DFT results

(110) face of tungsten with a half monolayer of atomic oxygen adsorbed in threefold hollow positions (2×1 periodicity), reaction Hf(NMe2)4 → Hf(NMe2)3* + NMe2* (Hf(NMe2)4 = tetrakis(dimethylamido)hafnium) at a full inhibitor layer of aniline (bound by aniline → C6H6N* + ½ H2; 3.5 per nm²), 1.70 nm² supercell | rev-vdW-DF2//r2SCAN+rVV10 (remark: not checked against measurements; the inhibitors move aside, over an unknown barrier) | reaction energy (from the separated reactants to the adsorbed products): 0.81 eV
clean (111) facet of Cu, reaction [C2H3O2]* + CoCp(CO)2 → [C2H3O2]Co(C5H5)(CO)* + CO (CoCp(CO)2 = dicarbonyl(cyclopentadienyl)cobalt) at a full inhibitor layer of acetic acid (bound by AcOH → C2H3O2* + ½ H2; 6.7 per nm²), 1.48 nm² periodic slab, gas held at 10 Pa | transition-state theory on optB88-vdW//r2SCAN+rVV10 (remark: not checked against measurements; its electronic state is in doubt; with estimated vibrations) | Arrhenius activation energy of the reaction from the adsorbed state (250 °C): 1.66 eV | log10 of the rate constant of the reaction from the adsorbed state in s⁻¹ (250 °C): -3.4 | log10 of the reverse rate constant in s⁻¹ (250 °C): 10.9 | log10 of the reaction probability per collision (250 °C): -16.2
bare TiN(100) slab, reaction [C4H7O2]* + Mo(CO)6 → [C4H7O2]Mo(CO)5* + CO at a full inhibitor layer of butanoic acid (bound by nPrCOOH → C4H7O2* + ½ H2; 5.6 per nm²), less one molecule per cell,, 1.78 nm² supercell | r2SCAN+rVV10 (remark: an unconfirmed saddle) | reacting Mo-O distance at the transition state: 2.79 Å | reacting Mo-C distance at the transition state: 3.61 Å
monoclinic HfO₂(1̄11) hydroxylated to 2.3 OH/nm² at terminal sites and 2.3 OH/nm² at bridging sites, reaction Hf(NMe2)4 → Hf(NMe2)3* + NMe2* (Hf(NMe2)4 = tetrakis(dimethylamido)hafnium) at a full inhibitor layer of aniline (bound by aniline + OH* → C6H6N* + H2O; 4.6 per nm²), less one molecule per cell,, 1.31 nm² periodic slab, gas held at 10 Pa | transition-state theory on optB88-vdW//r2SCAN+rVV10 (remark: not checked against measurements; from a constrained structure, not a true saddle; with estimated vibrations) | log10 of the rate constant of the reaction from the adsorbed state in s⁻¹ (250 °C): -35.2
amorphous MoO₃, OH coverage 4.1 nm⁻² (native MoOx model), reaction O-H* + Ru(tmm)(CO)3 → O-Ru(CO)3(tmm·H)* (Ru(tmm)(CO)3 = tricarbonyl(trimethylenemethane)ruthenium) at a full inhibitor layer of bis(dimethylamino)dimethylsilane (bound by SiMe2(NMe2)2 + H* → SiC4H12N* + C2H7N; 2.0 per nm²), 1.46 nm² periodic slab, gas held at 10 Pa | transition-state theory on rev-vdW-DF2//r2SCAN+rVV10 (remark: not checked against measurements; a structure isn't fully relaxed; from a constrained structure, not a true saddle; one patch of a glass that a learned potential made; with estimated vibrations) | Arrhenius activation energy of the reaction from the adsorbed state (250 °C): 1.54 eV | log10 of the rate constant of the reaction from the adsorbed state in s⁻¹ (250 °C): -1.6 | log10 of the reverse rate constant in s⁻¹ (250 °C): 4.1 | log10 of the forward rate per site in s⁻¹, ignoring the reverse reaction (250 °C): -11.9
clean (0001) facet of Ru, tris(acetylacetonato)ruthenium adsorbed on a full inhibitor layer of butanethiol (bound by BuSH → C4H9S* + ½ H2; 5.7 per nm²), 1.57 nm² supercell | optB88-vdW//r2SCAN+rVV10 (remark: not checked against measurements) | molecular adsorption energy (negative if bound): -1.03 eV
amorphous SiO₂ with 4.1 OH per 100 Å² of surface, (cyclopentadienyl)tris(dimethylamido)hafnium adsorbed on a full inhibitor layer of octylphosphonic acid (bound by OctPO3H2 + OH* → PC8H18O3* + H2O; 4.1 per nm²), 1.45 nm² supercell | transition-state theory on r2SCAN+rVV10 (remark: not checked against measurements; one patch of a glass that a learned potential made; the slab has a lower form; with estimated vibrations) | log10 of the rate constant of molecular desorption in s⁻¹ (150 °C): 12.2
bare Mo(110), reaction MoCl5 → MoCl4* + Cl* at a full inhibitor layer of 1,3-diisopropylimidazol-2-ylidene (bound by IiPr → C9H15N2* + ½ H2; 2.0 per nm²), 1.54 nm² cell, gas at 10 Pa | transition-state theory on rev-vdW-DF2//r2SCAN+rVV10 (remark: not checked against measurements; each molecule is taken to wait as the bound ion; from a constrained structure, not a true saddle; the adsorbed precursor is ionized, so this holds only at about one per cell; the reference layer relaxed to a lower form; with estimated vibrations) | Arrhenius activation energy of the reaction from the adsorbed state (400 °C): 0.34 eV | log10 of the rate constant of the reaction from the adsorbed state in s⁻¹ (400 °C): 9.5 | log10 of the forward rate per site in s⁻¹, ignoring the reverse reaction (400 °C): 4.1